First-principles data

compound, space group, system, method, remark, average electron effective mass [m0]
ordered Hf0.5Ti0.5O2, "P-42_1m, #113", "+1% [100] uniaxial strain, lateral dimensions fixed", rev-vdW-DF2, doubtful, 3.68
PbSnSeTe, "R3m, #160", -, DFT (PBE), doubtful: the gap is so narrow that the bands may be inverted, 0.11
Pb4Sn2P2O13, "Imm2, #44", keeping the Pb4Sn2Sb2O13 lattice, DFT (PBEsol), -, 0.42
ordered Rb0.4K0.6Cl, "C2/m, #12", ε_biax = +2.4% in the (010) plane, DFT (PBEsol), -, 0.38
chalcopyrite ZnGeP2, I-42d, -, DFT (PBE), doubtful, 0.22
LuScSi2O7, "C2, #5", ε_biax = +3% in the (001) plane, vdW-DF-cx, doubtful, 1.21
LiC, Immm, -1.5% biaxial strain in the (100) plane, GLLB-SC, -, 0.74
ordered Sc0.625In0.375N, "Pmm2, #25", "+2.4% [010] uniaxial strain, lateral dimensions fixed", PW91, -, 0.33
Pb3Mg2S4Se, "R3m, #160", -, DFT (PBE), -, 0.30
Sc2InN3, "P-3m1, #164", "+2% [0001] uniaxial strain, lateral dimensions fixed", DFT (PBE), -, 0.52
GeO, "Pmn2_1, #31", -, rev-vdW-DF2, -, 0.44
Mg2Ge2N3Cl3, "R3, #146", -, PBEsol+D3, -, 0.37
AgCu7O4, C2/m, "+4.5% biaxial strain in the (001) plane, other dimensions held", DFT (PBE), -, 1.61
GeSi2N4, Imma, +1.6% biaxial strain in the (001) plane, DFT (PBEsol), -, 0.32
SrGe2SiS5, "Cm, #8", -, DFT (PBE), -, 1.49
Na2SeO3, "P321, #150", ε_biax = +2.25% in the (0001) plane, DFT (LDA), -, 1.14